Computed values

| formula | space group | system | functional | result |
|---|---|---|---|---|
| LaNaOTe | P4/nmm, no. 129 | - | BEEF-vdW | ΔHf -2.20 eV per atom |
| LaPd₂Ga | R3̄m, no. 166 | - | HSE06 hybrid DFT | near-Fermi-level density of states (DOS, window half-width ≈ 0.2 eV) 0.436 states/eV per atom; average Fermi velocity 6.614 10⁵ m/s |
| BaPbLu₄O₈ | Amm2, no. 38 | under biaxial strain of -3% in the (001) plane | r2SCAN meta-GGA | mean atomic volume 14.2 Å3/atom |
| Ta₂GaC | R3̄m, no. 166 | - | vdW-DF-cx | near-Fermi-level density of states (DOS, window half-width ≈ 0.2 eV) 0.461 states/eV per atom; average Fermi velocity 4.981 10⁵ m/s |